{"formula": "Th2RuPtSb4", "sg": "P-4m2", "xc": "r2SCAN", "E_form [eV per atom]": -0.75}
{"formula": "SrSn2Br6", "sg": "C2/m", "xc": "rev-vdW-DF2", "E_form [eV per atom]": -1.25}